Computed values

LDA gives ScPtNiCu (Pmmm) a formation energy per atom of -0.68 eV per atom.

PBEsol predicts that tetragonal BaZn2GaSn (No. 107) has a formation energy per atom of -0.41 eV per atom.